* SrBiSe2F (P4/nmm): r²SCAN+rVV10 mean Bader charge (Sr) 1.63 e, mean Bader charge (Bi) 1.13 e, mean Bader charge (Se) -0.95 e, mean Bader charge (F) -0.86 e
* CaLa2Pt4Ga3 (P-4m2): DFT-r2SCAN nearest neighbours (Pt–Ga) 2.51 Å, nearest neighbours (Ca–Pt) 2.80 Å, nearest neighbours (La–Pt) 3.28 Å
* CaNi$_5$Sb$_3$ (Cmcm, orthorhombic): DFT-r2SCAN field gradient Vzz (Ca) 0.56 ×10²¹ V/m², field gradient's asymmetry (Ca) 0.50, quadrupole coupling size (Ca) 0.554 MHz, highest NQR line (Ca) 0.116 MHz
* C20H20Cl2MnN4O2 (P-1): r²SCAN+rVV10 Neel temperature 0.88 K, mean field temperature 4.1 K, Curie Weiss temperature -4.1 K, magnon bandwidth 0.42 meV, fastest magnon speed 0.41 km/s
* AgIr$_2$F$_{11}$ (I4/mcm, tetragonal): DFT-r2SCAN shear modulus 10.6 GPa, Young's modulus 28.7 GPa, Poisson ratio 0.35, density 5.53 g/cm³, hydrostatic bulk modulus 31.8 GPa, universal anisotropy index 3.5
* PuIF (P4/nmm, tetragonal): r²SCAN+rVV10 electrons per atom (filled shells, Pu 6d) 1.1, band centre from the Fermi level (filled shells, Pu 6d) -6.01 eV, electrons per atom (filled shells, Pu 5f) 5.9, band centre from the Fermi level (filled shells, Pu 5f) -0.45 eV, electrons per atom (filled shells, I 5p) 5.1, band centre from the Fermi level (filled shells, I 5p) -5.17 eV
* SrZrPt (P4/nmm): DFT-r2SCAN width of hyperbolic range 0.00 eV, mean interband ε2 from 800 to 2500 nm 12
* Ti$_4$Pd$_4$Au (I4/mmm, tetragonal): DFT-r2SCAN unscreened plasma energy of free electrons 2.79 eV, least unscreened plasma energy over polarisations 2.70 eV, lowest plasmon 10.58 eV, sunlight absorbed by an opaque piece 42 %, daylight through a 10 nm film 17 %, width of hyperbolic range 0.00 eV
* Ba$_2$LaHfO$_6$ (C2/m, monoclinic): DFT-r2SCAN elastic constant (C46) -8.3 GPa
* LiSrBO$_3$ (P2$_1$/c, monoclinic): DFT-r2SCAN bulk over shear modulus 2.08, longitudinal sound speed 5.63 km/s, transverse sound speed 3.05 km/s, mean sound speed 3.40 km/s, Debye temperature 446 K, minimum lattice thermal conductivity 1.3 W/(m K)
* Ag$_2$ZrSn (P4/mmm, tetragonal): DFT-r2SCAN interband ε2 (3 eV) 16, interband ε2 (5 eV) 6.8
* Cs$_2$LiPuF$_6$ (Fm$\bar{3}$m, cubic): DFT-r2SCAN calculated least direct gap 1.42 eV, calculated band gap with spin-orbit coupling 1.16 eV
* K$_3$Ce$_3$MgS$_8$ (R$\bar{3}$m, rhombohedral): r²SCAN+rVV10 mean Bader charge (K) 0.82 e, mean Bader charge (Ce) 1.96 e, mean Bader charge (Mg) 1.71 e, mean Bader charge (S) -1.26 e
* Li$_2$PuAsN (I4/mcm, tetragonal): DFT-r2SCAN hole mass (in the ab plane) 0.49 m_e, hole mass (along c) 3.2 m_e
* Ca$_2$NAt (R$\bar{3}$m, rhombohedral): DFT-r2SCAN electron density of states mass 0.27 m_e, effective density of conduction states at 300 K 3.5e+18 per cm³, distance to the next conduction band 1.84 eV, hole mass 0.67 m_e, hole density of states mass 1.2 m_e, effective density of valence states at 300 K 3.1e+19 per cm³
* Nb$_4$GeC$_2$Sb (P$\bar{6}$m2, hexagonal): DFT-r2SCAN plasma frequency 4.69 eV, rms Fermi velocity 4.67 ×10⁵ m/s, resistivity times mean free path 12.5 ×10⁻¹⁶ Ω m², lowest plasma frequency 4.52 eV, highest plasma frequency 5.00 eV, resistivity times mean free path along best axis 11.8 ×10⁻¹⁶ Ω m²